DFT results

formula	space group	system	functional	result
Ge3O4	-	(010) film, about 12 Å thick, with Se for the outermost O	PBEsol	D(E) averaged from about 0.2 eV below to about 0.2 eV above E<sub>F</sub> 0.077 states/eV per atom
Sr2H2BrI	P4mm	neutral Br interstitial, 24-atom cell, from the pure elements	PET-OMat-S+D3(BJ) (machine-learned potential)	E<sub>form</sub> 0.15 eV